First-principles data

* GeSi2O6 (space group C2), neutral Si-on-Ge antisite, 36-atom cell: DFT (PBEsol) average nearest-neighbor outward relaxation at the defect site -0.115 angstrom, maximum atomic displacement in the host lattice 0.140 angstrom
* orthorhombic MoGe2, neutral V_Mo, 24-atom supercell: DFT (PBE) average nearest-neighbor outward relaxation at the defect site -0.026 angstrom, maximum atomic displacement in the host lattice 0.276 angstrom
* Ga3AlAs4 (space group Amm2), neutral As-on-Ga antisite (site 1 of 2), 32-atom cell: DFT (PBE) average nearest-neighbor outward relaxation at the defect site 0.117 angstrom, maximum atomic displacement in the host lattice 0.152 angstrom
* YGe2NbO8 (space group I-4, no. 82), neutral V_Ge (site 2 of 2), 24-atom supercell: DFT (PBEsol) average nearest-neighbor outward relaxation at the defect site 0.245 angstrom, maximum atomic displacement in the host lattice 0.307 angstrom
* CoNi3Si8 (space group P4/mmm), neutral Co vacancy, 48-atom cell: DFT-LDA average nearest-neighbor outward relaxation at the defect site -0.076 angstrom, maximum atomic displacement in the host lattice 0.080 angstrom
* Al7P4As3 (space group R3m, no. 160), neutral V_As (site 2 of 3), 42-atom supercell: DFT (PBE) average nearest-neighbor outward relaxation at the defect site -0.286 angstrom, maximum atomic displacement in the host lattice 0.386 angstrom
* ordered CaInSb0.25As0.75 (space group R3m, no. 160), neutral V_As, 24-atom supercell: DFT (PBEsol) average nearest-neighbor outward relaxation at the defect site 0.030 angstrom, maximum atomic displacement in the host lattice 0.176 angstrom
* Hf2ZrTa3N6 (space group P3m1, no. 156), neutral V_Hf (site 2 of 2), 48-atom supercell: DFT (r2SCAN) average nearest-neighbor outward relaxation at the defect site 0.040 angstrom, maximum atomic displacement in the host lattice 0.075 angstrom
* WC-type NbN, neutral V_Nb, 36-atom supercell: DFT (PBEsol) average nearest-neighbor outward relaxation at the defect site 0.113 angstrom, maximum atomic displacement in the host lattice 0.160 angstrom
* perovskite KMgF3 (space group Pm-3m), neutral K vacancy, 40-atom cell: DFT (r2SCAN) average nearest-neighbor outward relaxation at the defect site 0.068 angstrom, maximum atomic displacement in the host lattice 0.068 angstrom
* HfPtSe2Te2 (space group P3m1), neutral Hf vacancy, 24-atom cell: r²SCAN+D3(BJ) average nearest-neighbor outward relaxation at the defect site 0.102 angstrom, maximum atomic displacement in the host lattice 0.370 angstrom
* TiSi5C6 (space group P3m1, no. 156), neutral Si_C (site 3 of 6), 48-atom supercell: DFT (PBEsol) average nearest-neighbor outward relaxation at the defect site 0.238 angstrom, maximum atomic displacement in the host lattice 1.949 angstrom
* ordered Hf0.5Zr0.5 (space group P-6m2, no. 187), neutral V_Hf, 36-atom supercell: DFT (PBEsol) average nearest-neighbor outward relaxation at the defect site -0.014 angstrom, maximum atomic displacement in the host lattice 0.030 angstrom
* Sn3ZnO4 (space group Pmm2, no. 25), neutral Zn_Sn (site 2 of 2), 32-atom supercell: PBE+D3(BJ) average nearest-neighbor outward relaxation at the defect site 0.033 angstrom, maximum atomic displacement in the host lattice 0.040 angstrom
* ordered Hf0.75Zr0.25N (space group Cmmm, no. 65), neutral V_Hf (site 1 of 2), 32-atom supercell: DFT (PBE) average nearest-neighbor outward relaxation at the defect site 0.088 angstrom, maximum atomic displacement in the host lattice 0.103 angstrom
* ordered Sn0.5Ge0.25Si0.25 (space group R3m, no. 160), neutral Sn_Si, 28-atom supercell: DFT (PBEsol) average nearest-neighbor outward relaxation at the defect site 0.164 angstrom, maximum atomic displacement in the host lattice 0.169 angstrom
* Hf5Al2C3 (space group R-3m, no. 166), neutral V_C (site 2 of 2), 30-atom supercell: DFT (PBE) average nearest-neighbor outward relaxation at the defect site 0.062 angstrom, maximum atomic displacement in the host lattice 0.067 angstrom
* hexagonal diamond Si (space group P6_3/mmc, no. 194), neutral V_Si, 36-atom supercell: DFT (PBE) average nearest-neighbor outward relaxation at the defect site -0.134 angstrom, maximum atomic displacement in the host lattice 0.246 angstrom
* Hf2AuAl3 (space group R-3m), neutral Al-on-Hf antisite, 24-atom cell: DFT-LDA average nearest-neighbor outward relaxation at the defect site 0.010 angstrom, maximum atomic displacement in the host lattice 0.096 angstrom
* ordered Ga1.5Al0.5O3 (space group Cm, no. 8), neutral V_Ga (site 3 of 3), 30-atom supercell: DFT (PBEsol) average nearest-neighbor outward relaxation at the defect site 0.093 angstrom, maximum atomic displacement in the host lattice 0.204 angstrom
* In4Al2As3Sb3 (space group P3m1), neutral Al vacancy (next to 1 As and 3 Sb), 36-atom cell: DFT (PBEsol) average nearest-neighbor outward relaxation at the defect site -0.345 angstrom, maximum atomic displacement in the host lattice 0.476 angstrom
* ordered Hf0.5Zr0.5N (space group P-6m2, no. 187), neutral V_N, 36-atom supercell: DFT (PBE) average nearest-neighbor outward relaxation at the defect site 0.034 angstrom, maximum atomic displacement in the host lattice 0.092 angstrom
* InFe3O6 (space group R3, no. 146), neutral Fe_In, 40-atom supercell: DFT (PBEsol) average nearest-neighbor outward relaxation at the defect site -0.066 angstrom, maximum atomic displacement in the host lattice 0.163 angstrom
* Cd3SSe2 (space group P3m1), neutral Se vacancy (site 4 of 4), 36-atom cell: DFT (PBEsol) average nearest-neighbor outward relaxation at the defect site -0.511 angstrom, maximum atomic displacement in the host lattice 0.620 angstrom
* ordered Mg0.5Zn0.5Te (space group P3m1, no. 156), neutral V_Zn, 36-atom supercell: DFT (PBEsol) average nearest-neighbor outward relaxation at the defect site -0.107 angstrom, maximum atomic displacement in the host lattice 0.369 angstrom
* ordered Ge0.2Si0.8 (space group Cm, no. 8), neutral V_Si (site 2 of 5), 30-atom supercell: DFT (PBEsol) average nearest-neighbor outward relaxation at the defect site -0.398 angstrom, maximum atomic displacement in the host lattice 0.459 angstrom
* ordered Sn0.0625Ge0.9375 (space group P3m1, no. 156), neutral V_Ge (site 3 of 15), 48-atom supercell: DFT (PBEsol) average nearest-neighbor outward relaxation at the defect site -0.451 angstrom, maximum atomic displacement in the host lattice 0.617 angstrom
* LaTi3Si4 (space group Pm, no. 6), neutral V_Si (site 2 of 4), 32-atom supercell: DFT-LDA average nearest-neighbor outward relaxation at the defect site -0.056 angstrom, maximum atomic displacement in the host lattice 0.621 angstrom
* double perovskite Sr2AlTaO6 (space group Fm-3m), neutral Al-on-Ta antisite, 40-atom cell: DFT (PBEsol) average nearest-neighbor outward relaxation at the defect site -0.037 angstrom, maximum atomic displacement in the host lattice 0.077 angstrom
* Si3CGe2 (space group P3m1), neutral Si-on-C antisite, 24-atom cell: DFT (PBEsol) average nearest-neighbor outward relaxation at the defect site 0.350 angstrom, maximum atomic displacement in the host lattice 0.350 angstrom
* SnPtS2Se2 (space group P2/m), neutral Sn vacancy, 24-atom cell: PBE+D3(BJ) average nearest-neighbor outward relaxation at the defect site -0.013 angstrom, maximum atomic displacement in the host lattice 0.380 angstrom
* Ge2Si3C3Sn2 (space group P3m1, no. 156), neutral Si_Ge (3-fold site), 30-atom supercell: DFT (PBEsol) average nearest-neighbor outward relaxation at the defect site -0.028 angstrom, maximum atomic displacement in the host lattice 0.034 angstrom